Calculated properties

We ran PBEsol+D3 on a substitutional Pb impurity at the Al site in AlAs (space group Imm2, no. 44) (doped at 1 in 16, biaxially strained by -1.5% in the (110) plane) (remark: doubtful: the moment doesn't fit the electron count, so bands are partly filled on this k-mesh) and found that its net spin magnetic moment per cell is 0.705 μ_B and its highest spin magnetic moment among all atomic sites is 0.108 μ_B.